First-principles data

| crystal | symmetry | case | functional | theoretical VBM–CBM gap [eV] | measured |
|---|---|---|---|---|---|
| trigonal GaBP2 | P3m1 | - | GGA-PBEsol | 0.24 | - |
| trigonal Ta2ZrC3 | P-3m1 | +2.4% equibiaxial strain in (0001) | AM05 | 0.00 | - |
| rhombohedral AlLuLa2O6 | R-3 | -1.5% equibiaxial strain in (0001) | GGA-PBE | 4.46 | - |
| SiGe | Ama2 | -1.6% uniaxial strain along [100] | PBE0 | 1.51 | Si0.5Ge0.5 (alloy, amorphous): optical gap = 1.43 eV (film, hydrogenated a-Si,Ge:H, about 50 at.% Ge, magnetron sputtered, Tauc plot) |